Task: estimate the GW (G0W0 from r2SCAN) result for Zn2Sn2S3Se (R3m).
Answer: calculated band gap 0.68 eV

Q: What does WC give for AuBiS2 (R-3m) (-1.5% biaxial strain in the (0001) plane)?
A: The calculated band gap is 0.80 eV.

Q: What does optPBE-vdW give for In2GaTe2Se (P-3m1)?
A: The calculated band gap is 0.00 eV.

Q: What does HSE06 give for Al2SeS (R3m) (fixed In2SeS cell)?
A: The calculated band gap is 0.51 eV.